Formula  Case  Theory  Remark  Result
clean Cu(111) surface  reaction Ru(acac)2(CO)2 → C12H13O6Ru* + H* (by C-H scission; Ru(acac)2(CO)2 = bis(acetylacetonato)dicarbonylruthenium), A = 1.48 nm² per cell  optB88-vdW//r2SCAN+rVV10  not checked against measurements  reaction energy to the adsorbed products relative to the separated reactants (annealed surface) -0.47 eV
bare NiSi(010) surface, indexed in Pnma with b as the shortest axis  reaction MoCl5 → MoCl4* + Cl* at a full inhibitor layer of butanethiol (bound by BuSH → C4H9S* + H*; 4.4 per nm²), less one molecule per cell,, A = 1.13 nm² per cell  rev-vdW-DF2//r2SCAN+rVV10  not checked against measurements; an unconfirmed saddle; the reference layer relaxed to a lower form; the slab has a lower form  ΔE‡ relative to the separated reactants -1.38 eV; activation energy from the adsorbed state 0.19 eV
clean Co(0001) surface  reaction RuCp2 → Ru(C5H5)* + C5H5* (RuCp2 = bis(cyclopentadienyl)ruthenium), in-plane cell area 0.84 nm², pressure of the gas 10 Pa  transition-state theory on r2SCAN+rVV10  this method missed its lab check on sticking probabilities; a higher saddle may lie on the way; crowded by its periodic images; the adsorbed molecule has a nearly broken bond  log10(A / s⁻¹) for the reaction from the adsorbed state at 250 °C 12.0; decadic logarithm of the rate coefficient in s⁻¹ for reaction out of the adsorbed state at 250 °C 3.4
amorphous SiO2 dried to 1.4 free OH per nm², with strained Si atoms exposed  bis(cyclopentadienyl)ruthenium adsorbed, in-plane cell area 1.45 nm², pressure of the gas 10 Pa  transition-state theory on optB88-vdW//r2SCAN+rVV10  not checked against measurements; one patch of a glass that a learned potential made; the slab has a lower form  log₁₀ of the equilibrium fractional surface coverage of the undissociated molecule at 250 °C, reactions excluded -4.3
clean W(110) surface  reaction MoOF4 → MoOF3* + F* at a full inhibitor layer of butanethiol (bound by BuSH → C4H9S* + ½ H2; 6.1 per nm²), A = 1.48 nm² per cell  optB88-vdW//r2SCAN+rVV10  not checked against measurements; the top may be a constrained point on the way into the layer  ΔE‡ relative to the separated reactants 0.71 eV; increase in TS energy caused by the inhibitor, relative to the uninhibited surface, each at its best site 4.26 eV
Si(100)-(2×1), with one H on each dimer atom, carrying the product of Si-H* + Ru(C6H6)(chd) → Si-Ru(C6H6)(chd·H)*  reaction Ru(C6H6)(chd·H)* + H2 → Ru(chd·H)(H2)* + C6H6 (with the co-reactant's H-H bond parted), A = 1.18 nm² per cell  HSE06-D3(BJ)//r2SCAN+rVV10  not checked against measurements  ΔE, separated reactants → separated products -0.22 eV
a-HfO2 with an OH site density of 6.7 sites/nm²  reaction O-H* + Hf(NMe2)4 → O-Hf(NMe2)3* + HNMe2 (Hf(NMe2)4 = tetrakis(dimethylamido)hafnium) at a full inhibitor layer of 1-octanethiol (bound by OctSH + OH* → C8H17S* + H2O; 4.2 per nm²), in-plane cell area 1.19 nm², pressure of the gas 10 Pa  transition-state theory on HSE06-D3(BJ)//r2SCAN+rVV10  not checked against measurements; from a constrained structure, not a true saddle; one patch of a glass that a learned potential made; with estimated vibrations  decadic logarithm of the rate coefficient in s⁻¹ for reaction out of the adsorbed state at 250 °C -36.8
clean Pt(111) surface  H2 adsorbed on a full inhibitor layer of pyridine (bound by pyridine → C5H4N* + ½ H2; 4.2 per nm²), A = 1.67 nm² per cell  transition-state theory on r2SCAN+rVV10  this method missed its lab check on layers' densities and losses  base-10 logarithm of the Arrhenius A factor for non-dissociative desorption in s⁻¹ at 250 °C 12.6; common logarithm of k_des in s⁻¹ for the molecularly adsorbed species leaving intact at 250 °C 13.0; common logarithm of k_des in s⁻¹ for the molecularly adsorbed species leaving intact at 350 °C 12.9; common logarithm of k_des in s⁻¹ for the molecularly adsorbed species leaving intact at 450 °C 12.8
a-Al2O3 with an OH site density of 7.2 sites/nm²  reaction [C5H7O2]* + MoO2Cl2 → Cl* + [C5H7O2]MoO2Cl* at a full inhibitor layer of acetylacetone (enol) (bound by Hacac + OH* → C5H7O2* + H2O; 3.6 per nm²), less one molecule per cell,, in-plane cell area 1.11 nm², pressure of the gas 10 Pa  transition-state theory on r2SCAN+rVV10  not checked against measurements; a surface atom is drawn up, over an unknown barrier; from a constrained structure, not a true saddle; one patch of a glass that a learned potential made; the product can fall back, so it assumes a further step that takes 1 s; the slab has a lower form; the top may be a constrained point on the way into the layer; with estimated vibrations  log10 of net reaction events per site per second at 550 °C, disregarding competing reactions -12.3
clean (100)-oriented TiN surface  tricarbonyl(cycloheptatriene)molybdenum adsorbed on a full inhibitor layer of acetylacetone (enol) (bound by Hacac → C5H7O2* + ½ H2; 3.4 per nm²), in-plane cell area 1.78 nm², pressure of the gas 10 Pa  transition-state theory on optB88-vdW//r2SCAN+rVV10  not checked against measurements; its electronic state is in doubt; with estimated vibrations  log₁₀ of the equilibrium fractional surface coverage of the undissociated molecule at 250 °C, reactions excluded -7.6
clean Ru(0001) surface  reaction HfCp2Me2 → Hf(C5H5)Me2* + C5H5* (HfCp2Me2 = bis(cyclopentadienyl)dimethylhafnium) at a full inhibitor layer of butanethiol (bound by BuSH → C4H9S* + ½ H2; 5.7 per nm²), in-plane cell area 1.57 nm², pressure of the gas 10 Pa  transition-state theory on rev-vdW-DF2//r2SCAN+rVV10  not checked against measurements; a surface atom is drawn up, over an unknown barrier; from a constrained structure, not a true saddle; the final products' energy is unknown; with estimated vibrations  log10 of net reaction events per site per second at 150 °C, disregarding competing reactions -77.3; log10 of net reaction events per site per second at 250 °C, disregarding competing reactions -63.2; log10 of net reaction events per site per second at 350 °C, disregarding competing reactions -53.6
amorphous WO3 with 4.1 OH per nm² (a model of tungsten's native oxide), carrying the product of O-H* + Mo(MeCp)(CO)2(NO) → O-Mo(CO)2(NO)* + MeCpH  reaction Mo(CO)2(NO)* + H2 → MoH(CO)2(NO)* + H* (with that H on an atom that held the fragment), A = 1.46 nm² per cell  r2SCAN+rVV10  one patch of a glass that a learned potential made; the precursor's own reaction is doubtful  H–O separation at the saddle point for the bond that forms 1.04 Å; Mo–H separation at the saddle point for the bond that forms 1.87 Å; H-H distance at the transition state, for a bond that the reaction breaks 1.42 Å; lower bound on the imaginary frequency of the transition state 351 cm-1
amorphous MoO3, OH coverage 4.1 nm⁻² (native MoOx model)  H2O adsorbed on a full inhibitor layer of ethanol (bound by EtOH + OH* → C2H5O* + H2O; 3.4 per nm²), A = 1.46 nm² per cell  transition-state theory on optB88-vdW//r2SCAN+rVV10  r2SCAN+rVV10 missed its lab check on layers' densities and losses; one patch of a glass that a learned potential made  common logarithm of k_des in s⁻¹ for the molecularly adsorbed species leaving intact at 150 °C 12.6
OH-terminated hexagonal La2O3(0001) at a coverage of 10.0 OH nm⁻²  bis(ethylcyclopentadienyl)ruthenium adsorbed on a full inhibitor layer of aniline (bound by aniline + OH* → C6H6N* + H2O; 3.3 per nm²), less one molecule per cell,, A = 1.20 nm² per cell  transition-state theory on optB88-vdW//r2SCAN+rVV10  not checked against measurements; the slab has a lower form; the surface has many forms, and lower ones may exist; with estimated vibrations  activation energy of non-dissociative desorption at 250 °C (Arrhenius) 1.04 eV; common logarithm of k_des in s⁻¹ for the molecularly adsorbed species leaving intact at 150 °C 5.9; common logarithm of k_des in s⁻¹ for the molecularly adsorbed species leaving intact at 250 °C 8.2; common logarithm of k_des in s⁻¹ for the molecularly adsorbed species leaving intact at 350 °C 9.8
4H-SiC(0001), with one H on each top Si atom  tricarbonyl(trimethylenemethane)ruthenium adsorbed, 0.98 nm² cell  r2SCAN+rVV10  not checked against measurements; on the hexagonally stacked one of this polytype's two terraces  molecular adsorption energy (negative if bound) -0.34 eV
a-InGaZnO4 with an OH site density of 6.9 sites/nm²  reaction Ru(tmm)(CO)3 → Ru(tmm)(CO)2* + CO (Ru(tmm)(CO)3 = tricarbonyl(trimethylenemethane)ruthenium) at a full inhibitor layer of aniline (bound by aniline + OH* → C6H6N* + H2O; 4.3 per nm²), in-plane cell area 1.16 nm², pressure of the gas 10 Pa  transition-state theory on optB88-vdW//r2SCAN+rVV10  not checked against measurements; from a constrained structure, not a true saddle; one patch of a glass that a learned potential made; the slab has a lower form; with estimated vibrations  decadic logarithm of the rate coefficient in s⁻¹ for reaction out of the adsorbed state at 250 °C -29.4
β-Si3N4(0001) with 6.0 OH and 6.0 NH per nm², carrying the product of O-H* + Mo(NtBu)2(NMe2)2 → O-Mo(NtBu)2(NMe2)* + HNMe2  reaction Mo(NtBu)2(NMe2)* + H2 → MoH(NtBu)(NHtBu)(NMe2)*, in-plane cell area 1.50 nm², pressure of the gas 10 Pa  transition-state theory on rev-vdW-DF2//r2SCAN+rVV10  not checked against measurements; a lower path may exist; the precursor's own reaction is doubtful; the slab has a lower form; with estimated vibrations  decadic logarithm of the rate coefficient in s⁻¹ for reaction out of the adsorbed state at 250 °C -4.0
clean Mo(110) surface  MoO2Cl2 adsorbed on a full inhibitor layer of octylphosphonic acid (bound by OctPO3H2 → PC8H18O3* + ½ H2; 5.9 per nm²), less one molecule per cell,, A = 1.54 nm² per cell  transition-state theory on optB88-vdW//r2SCAN+rVV10  not checked against measurements; it binds more strongly between the inhibitors; the reference layer relaxed to a lower form; with estimated vibrations  activation energy of non-dissociative desorption at 400 °C (Arrhenius) 0.84 eV; common logarithm of k_des in s⁻¹ for the molecularly adsorbed species leaving intact at 250 °C 8.3; common logarithm of k_des in s⁻¹ for the molecularly adsorbed species leaving intact at 400 °C 10.2; common logarithm of k_des in s⁻¹ for the molecularly adsorbed species leaving intact at 550 °C 11.3
hydroxylated wurtzite ZnO(0001) (5.6 bridging OH/nm²)  MoO2Cl2 adsorbed on a full inhibitor layer of (dimethylamino)trimethylsilane (bound by SiMe3(NMe2) + H* → SiC3H9* + C2H7N; 2.8 per nm²), in-plane cell area 1.44 nm², pressure of the gas 10 Pa  transition-state theory on rev-vdW-DF2//r2SCAN+rVV10  not checked against measurements; the polar slab has an unscreened field; with estimated vibrations  log₁₀ of the equilibrium fractional surface coverage of the undissociated molecule at 400 °C, reactions excluded -11.5
AlN(0001), with NH2 on three in four of the top Al atoms and NH3 on the rest, carrying the product of N-H* + RuCp2 → N-Ru(C5H5)* + CpH  reaction Ru(C5H5)* + H2 → RuH* + CpH, in-plane cell area 1.00 nm², pressure of the gas 10 Pa  transition-state theory on r2SCAN+rVV10  not checked against measurements; a structure isn't fully relaxed; an approximate top, which may be no true saddle; the polar slab has an unscreened field; the reference surface relaxed to a lower form; the saddle covers only part of the step  Arrhenius activation energy for reaction from the adsorbed state (250 °C) 1.65 eV; log10(A / s⁻¹) for the reaction from the adsorbed state at 250 °C 10.7; decadic logarithm of the rate coefficient in s⁻¹ for reaction out of the adsorbed state at 250 °C -5.2; log10 of the reverse rate constant in s⁻¹ at 250 °C 8.5; log10 of the gross forward rate per site in s⁻¹ at 250 °C, not corrected for the reverse reaction -12.8
clean ruthenium (0001) versus OH-terminated amorphous SiO2 (4.1 OH/nm²)  initial uptake of MoOCl4 with no inhibitor, gas-phase precursor at a pressure of 10 Pa  transition-state theory on optB88-vdW//r2SCAN+rVV10 (no better than guessing on published processes)  r2SCAN+rVV10 missed its lab check on sticking probabilities; first steps on ideal surfaces, not a film's selectivity; one patch of a glass that a learned potential made; the slab has a lower form; this approach missed its lab check on selectivity; uptake on Ru(0001) may be too high  log10(R_Ru(0001)/R_SiO2) for uptake at 250 °C 1.1; log10(R_Ru(0001)/R_SiO2) for uptake at 400 °C 1.9; log10(R_Ru(0001)/R_SiO2) for uptake at 550 °C 2.4
disordered RuO2 adlayer on Ru(0001) with surface OH coverage of 3.8 per nm² (model of native RuOx on Ru)  reaction AlMe2(OiPr) → AlMe(OiPr)* + Me* (AlMe2(OiPr) = isopropoxodimethylaluminium), in-plane cell area 1.57 nm², pressure of the gas 10 Pa  transition-state theory on r2SCAN+rVV10  this method missed its lab check on sticking probabilities; a higher saddle may lie on the way; a lower, reacted state exists; a structure isn't fully relaxed; one patch of a glass that a learned potential made; the adsorbed molecule has a nearly broken bond; the reference surface relaxed to a lower form  Arrhenius activation energy for reaction from the adsorbed state (250 °C) 0.14 eV; log10(A / s⁻¹) for the reaction from the adsorbed state at 250 °C 13.0; decadic logarithm of the rate coefficient in s⁻¹ for reaction out of the adsorbed state at 250 °C 11.6; log10 of the gross forward rate per site in s⁻¹ at 250 °C, not corrected for the reverse reaction 4.3
H-covered Si0.5Ge0.5(100)-(2×1) in which both atoms of every dimer carry one H each  reaction Ge-H* + SiCl4 → Ge-SiCl3* + HCl, in-plane cell area 1.22 nm², pressure of the gas 10 Pa  transition-state theory on rev-vdW-DF2//r2SCAN+rVV10  this method missed its lab check on sticking probabilities; one random arrangement of the alloy; other bonds change too; with estimated vibrations  decadic logarithm of the rate coefficient in s⁻¹ for reaction out of the adsorbed state at 250 °C -3.4